Calculated properties

A vanadium-on-Ge substitution in Hf₃Ge₂ (P4/mbm) (1 out of 12) was studied in r²SCAN, where its lattice constant a equals 7.147 Å, its lattice constant c equals 3.683 Å, its mean distance from the doped site to its 9 nearest neighbours equals 2.763 Å and its change in volume per atom equals 0.303 %.